Computed values

* palladium monohydride (PdH) in P3m1, element: H: a learned potential, harmonic, on a structure that the potential relaxed and DFT didn't frequency of the softest zone-centre optic mode with a machine-learning interatomic potential (negative when imaginary) 60 cm^-1, MLIP highest zone-center phonon frequency without the non-analytical correction 1226 cm^-1, minimum phonon frequency over cell-doubling q-points with a machine-learned interatomic potential (negative values denote imaginary frequencies) 35 cm^-1, frequency of the most unstable phonon mode with a machine-learned interatomic potential (negative, or 0 if all modes are stable) 0 cm^-1, upper limit of the phonon spectrum predicted by an ML potential 1226 cm^-1, first moment of the normalised phonon DOS from a machine-learned potential 430 cm^-1